(2×1) reconstruction of clean Si(001), band of the Si-H stretch of SiH bonded to two Cl and Si (one mode per cell) at the reacting site after the step SiH2Cl2(g) → SiHCl2* + H* (at the two atoms of one dimer (bare Si and bare Si)), 2.4 nm² surface cell / GGA-PBEsol (remark: not checked against measurements; the product may have lower forms) / per-cell infrared absorption intensity for light polarized normal to the surface 0.2 km/mol
the intermediate in the aqueous cleavage of the Si-F bond of Si(SiH3)3-F (a cluster model of silicon after a halogen's etch) by water (helped by F⁻), 3 further explicit waters, etchant at 1 mol/L, associative path; at this point: adduct / B3LYP-D4/C-PCM / Si–F(leaving group) distance 1.844 Å / internuclear separation R(Si–O) of the new bond 1.882 Å / angle between the newly bound group and the leaving group at the reaction center 178 deg
YNi<sub>4</sub>Si (Cmmm, no. 65), axes labelled so that a is shorter than b / r²SCAN with spin–orbit coupling (remark: not checked against measurements) / S<sub>F</sub>, summed over both spins 27.2 Å⁻² / average Fermi velocity 4.44 ×10⁵ m/s / DOS at E<sub>F</sub> 0.579 states/(eV atom)
a shorted capacitor of tetragonal (P4mm) PbTiO3 (001) between Co-ended CoAl(001) electrodes, 17 cation planes thick, ending in TiO2, CsCl-type CoAl strained to fit the film, abrupt single-domain model, at the interface that the polarization points toward / r²SCAN+rVV10 (remark: not checked against measurements) / surface density of contacts between the film's O and the electrode's Co 13.3 per nm² / minimum distance between O in the film and Co in the electrode 1.92 Å / average O(film)–Co(electrode) contact distance 1.92 Å / surface density of contacts between the film's Ti and the electrode's Co 26.6 per nm² / minimum distance between Ti in the film and Co in the electrode 2.58 Å / average Ti(film)–Co(electrode) contact distance 2.58 Å
4H-SiC (P6<sub>3</sub>mc, no. 186), Cu<sub>Si</sub>, at the h site of Si, total magnetic moment 3 μ_B for q = 0 and 2 μ_B for q = -1 / r²SCAN (remark: this method missed its lab check) / E(0/-1) - E<sub>VBM</sub> 0.97 eV / E<sub>CBM</sub> - E(0/-1) 1.64 eV
scission of surface-bound CH<sub>3</sub>OH into surface-bound CH<sub>3</sub> and OH on Rh(211) / optB88-vdW//rev-vdW-DF2 (remark: the same calculation in rev-vdW-DF2 missed its lab check; a lower path, on which other bonds change too, may exist) / energy barrier for the surface reaction from the adsorbed initial state 1.34 eV / apparent activation barrier, referenced to the gas-phase reactant 0.48 eV
one Al adatom on free-standing monolayer h-BN with a tetravacancy (one N and its three neighbours removed) whose 6 rim atoms each hold one H / HSE06+rVV10 on r²SCAN+rVV10 geometries (remark: not checked against measurements) / penetration barrier through the sheet from the landing site 0.99 eV
Cu<sub>2</sub>O(100) with 5.6×10¹⁴ cm⁻² bridging OH (copper native oxide model), reaction O-H* + Hf(NO3)4 → O-Hf(NO3)3* + HNO3, 10 Pa gas pressure, 1.43 nm² cell / transition-state theory on r²SCAN+rVV10 (remark: this method missed its lab check on sticking probabilities) / log₁₀ of the net reaction rate per surface site (s⁻¹) at 150 °C, side reactions ignored 4.1 / log₁₀ of the net reaction rate per surface site (s⁻¹) at 250 °C, side reactions ignored 4.0 / log₁₀ of the net reaction rate per surface site (s⁻¹) at 350 °C, side reactions ignored 4.0 / log₁₀ of the net reaction rate per surface site (s⁻¹) at 450 °C, side reactions ignored 4.0
pristine C54 TiSi<sub>2</sub>(001), Cl atom (bonded to B, and to Ti of the surface; one of 3 alike) of intact adsorbed BCl3, at a coverage of 0.64/nm² / RPBE ΔSCF on r²SCAN+rVV10 geometries (remark: its lab check passed, but had no case like this; the thin slab distorts; the surface is metastable, as it has a lower form) / Cl 2p3/2 binding energy (referenced to the Fermi level, calibrated to one measured line) 199.94 eV
gas-phase reaction TiCp(NMe2)3 + NH3 → Ti(NH2)(NMe2)3 + CpH / transition-state theory on ωB97M(2)//PBE0-D3(BJ) (remark: not checked against measurements; the barrier from the reactants' complex may be much higher) / base-10 logarithm of the per-molecule reaction rate in s⁻¹ at 200 °C and p(co-reactant) = 100 Pa -12.6 / base-10 logarithm of the per-molecule reaction rate in s⁻¹ at 300 °C and p(co-reactant) = 100 Pa -9.9 / base-10 logarithm of the per-molecule reaction rate in s⁻¹ at 400 °C and p(co-reactant) = 100 Pa -8.0
amorphous In-Ga oxide (In:Ga = 1:1), O atom (bonded to 1 In and 2 Ga at 1.88 to 2.18 Å), defect-free, quenched sample 2 / r²SCAN (remark: such values missed their lab check; a learned potential made the glass) / ¹⁷O QCC (C_Q) 4.56 MHz / electric-field-gradient (EFG) asymmetry η 0.47
interstitial O in amorphous In-Ga-Zn oxide (In:Ga:Zn = 10:1:1), at a site where it rests at charge 0 as a peroxide ion, with O bonded to In at 2.29 Å, In at 2.37 Å, and O bonded to Zn at 2.07 Å, In at 2.18 Å, In at 2.30 Å / HSE (remark: a learned potential made the glass; not checked against measurements, and a related check on crystals missed; a single hole may be bound too weakly; one site in one model) / E<sub>CBM</sub> - E(0/-1) 0.64 eV / E<sub>CBM</sub> - E(-1/-2) 0.65 eV / E(0/-1) - E<sub>VBM</sub> 1.43 eV / E(-1/-2) - E<sub>VBM</sub> 1.43 eV
unsupported (011) nanosheet comprising 8 cationic layers of orthorhombic Pca21-ZrO<sub>2</sub>, polar along c, each face carrying 3 HCl per 38 Å² surface cell / r²SCAN+rVV10 (remark: not checked against measurements; it may have no barrier to the lower form; only metastable) / layer-averaged cation Bader charge (cation layer 1, numbered from the positive face of the polarisation) 2.63 e / layer-averaged cation Bader charge (cation layer 2, numbered from the positive face of the polarisation) 2.69 e / layer-averaged cation Bader charge (cation layer 3, numbered from the positive face of the polarisation) 2.68 e / layer-averaged cation Bader charge (cation layer 4, numbered from the positive face of the polarisation) 2.68 e / layer-averaged cation Bader charge (cation layer 5, numbered from the positive face of the polarisation) 2.69 e / layer-averaged cation Bader charge (cation layer 6, numbered from the positive face of the polarisation) 2.69 e
Ru (P6<sub>3</sub>/mmc, no. 194), solute element Cu at the (0001)-oriented free surface, unreconstructed vicinal (01-19) surface, close-packed A-type step (square microfacet), alternating A and B steps, average terrace width 10.5 Å, one Cu per 8.1 Å of step length, relative to Cu substituting for a surface-layer Ru atom at the terrace center / GGA-PBEsol (remark: not checked against measurements) / relative energy of the solute on a step-edge Ru lattice site -0.41 eV / site energy for substitution of a top-layer Ru atom at the foot of the step 0.34 eV / energy of the adatom site at the step, with the extra Ru atom at its bulk chemical potential -0.28 eV / energy of the terrace adatom site, with the extra Ru atom at its bulk chemical potential 0.60 eV
amorphous phase of InGaZnO<sub>4</sub> (3 K/ps quench), In atom (bonded to 4 O; to 5 O without the defect; 2.27 Å from the defect) at an O vacancy (charge +2; the missing O was bonded to 2 In, 1 Ga and 1 Zn; nearest metals In at 2.3 Å, Zn at 2.4 Å, In at 2.4 Å, Ga at 2.7 Å and Zn at 3.2 Å) / HSE06 on r²SCAN geometries (remark: such values missed their lab check, which had only other elements; a learned potential made the glass) / C_Q (e²qQ/h) of ¹¹⁵In 397 MHz
single Ir adatom on suspended graphene with one C vacancy, biaxially stretched by 2% / HSE06+rVV10 on r²SCAN+rVV10 geometries (remark: the same calculation in r2SCAN+rVV10 missed its lab check; the saddle is unconfirmed) / transition-state energy for penetration relative to the free atom -7.38 eV / transition-state energy for passing through the sheet, relative to an adatom on the pristine sheet -6.03 eV
pristine (-111) facet of m-HfO<sub>2</sub>, surface Hf atom (bonded to 6 O, and to 2 C of the adsorbate; 1.1 Å below the adsorbate-free surface's top heavy atom) beside intact adsorbed C2H4, at a coverage of 0.76/nm² / r²SCAN ΔSCF on r²SCAN+rVV10 geometries (remark: its lab check passed, but had no case like this; its calibration, in a metal, may not carry over; less sure for a transition metal in a compound) / hafnium 4f7/2 ionisation energy referred to the adsorbate-free surface's vacuum level after calibration against a single measured line 21.88 eV
strontium–cadmium neutral-atom pair in isolation, different orbitals for different spins, lowest state found / scalar-relativistic Hartree-Fock (remark: unlike r2SCAN's) / excess of α over β electrons at an interatomic distance of 0.3 Å 4 / excess of α over β electrons at an interatomic distance of 2.8 Å 2
the gas-phase dissociative ionization e⁻ + TeO2Cl → TeO2 + Cl⁺ + 2 e⁻ / r²SCAN-D4//ωB97X-D3(BJ) (remark: not checked against measurements) / thermodynamic threshold energy at 0 K 14.43 eV
bare Cu(111), inhibitor layer of diethyl sulfide (bound by Et2S → C4H9S* + ½ H2), 1.48 nm² cell / optB88-vdW//r²SCAN+rVV10 (remark: r2SCAN+rVV10 missed its lab check on layers' densities and losses; the full layer is unfavourable at 200 °C and 100 Pa) / incremental reaction energy per molecule from 2 to 2.7 molecules per nm² -0.05 eV / incremental reaction energy per molecule from 2.7 to 3.4 molecules per nm² 0.52 eV
otherwise clean mixed-dimer InP(001)-(2×4) surface, reaction AsH2C(CH3)3(g) + CH3* → AsHC(CH3)3* + CH4(g) (exchange with a surface group; the molecule's H atom bonds to the surface group's C atom, and the rest of the molecule stays on the surface) at a surface In atom, H* on an P next to the site, 2.77 nm² cell / r²SCAN+rVV10 (remark: not checked against measurements; a higher saddle may lie on the way; the barrier may be largely the molecule's release from another site) / surface reaction barrier from the adsorbed reactant, E<sub>act</sub> 1.73 eV / energy of the transition state above the separated reactants 0.84 eV / reverse barrier from the adsorbed products 2.25 eV / maximum uphill energy along the full pathway through desorption, from any state to any later one 1.73 eV
non-crystalline TiO<sub>2</sub> with 4.1 surface OH groups per square nanometer, reaction Ru(tmm)(CO)3 → Ru(tmm)(CO)2* + CO (Ru(tmm)(CO)3 = tricarbonyl(trimethylenemethane)ruthenium), 10 Pa gas pressure, 1.46 nm² cell / transition-state theory on optB88-vdW//r²SCAN+rVV10 (remark: r2SCAN+rVV10 missed its lab check on sticking probabilities; a lower path may exist; one patch of a glass that a learned potential made; with estimated vibrations) / log₁₀ of the net reaction rate per surface site (s⁻¹) at 150 °C, side reactions ignored -10.1 / log₁₀ of the net reaction rate per surface site (s⁻¹) at 250 °C, side reactions ignored -8.3 / log₁₀ of the net reaction rate per surface site (s⁻¹) at 350 °C, side reactions ignored -7.1 / log₁₀ of the net reaction rate per surface site (s⁻¹) at 450 °C, side reactions ignored -6.2
gas-phase dissociative ionization e⁻ + TiMeF3 → TiMeF2⁺ + F + 2 e⁻ / r²SCAN-D4//ωB97X-D3(BJ) (remark: not checked against measurements) / thermodynamic threshold energy at 0 K 14.35 eV
the gas-phase dissociative ionization e⁻ + LaCl2(OiPr) → LaCl2 + OiPr⁺ (rearranged) + 2 e⁻ / B2GP-PLYP-D3(BJ)//ωB97X-D3(BJ) (remark: not checked against measurements) / thermodynamic threshold energy at 0 K 10.64 eV